First-principles data

formula  case  theory  remark  reaction energy (electronic) [eV]  ΔrG at 200 °C, pi = 1 bar for every gas [eV]  ΔrG at 300 °C, pi = 1 bar for every gas [eV]  ΔrG at 400 °C, pi = 1 bar for every gas [eV]
reaction Co(acac)2(g) + 6 O2(g) → Co(s) + 6 CO2(g) + 4 CO(g) + 7 H2(g)  acac: acetylacetonate  RPBE//rev-vdW-DF2  this method missed its lab check, putting depositions too far uphill  -18.40  -26.14  -27.45  -28.77
the reaction Co(EtCp)2(g) + 2 SiH3CH3(g) → CoSi2(s) + 2 cyclo[C(CHCH3)CHCHCHCH](g) + 2/7 cyclo[C(CCH2)CHCHCHCH](g) + 43/7 H2(g)  -  RPBE//rev-vdW-DF2  this method missed its lab check, putting depositions too far uphill  2.70  -1.17  -1.82  -2.48
WCl5(g) + 5 HI(g) = W(s) + (5/2) I2(g) + 5 HCl(g)  -  RPBE//rev-vdW-DF2  this method missed its lab check, putting depositions too far uphill  0.72  0.02  -0.15  -0.31
reaction Ir(hfac)(CO)2(g) + 5/2 H2(g) → Ir(s) + 2 CF3CHO(g) + 2 CO(g) + CH4(g)  hfac: hexafluoroacetylacetonate  optB88-vdW//rev-vdW-DF2  this method missed its lab check, putting depositions too far uphill  1.00  -0.43  -0.76  -1.08